Calculated properties

Sr2SbCl(0001) surface [R-3m] | r²SCAN | surface formation energy 0.3 J/m2
ZrRh2Au [P4/mmm], (111) surface | r²SCAN | surface formation energy 2.0 J/m2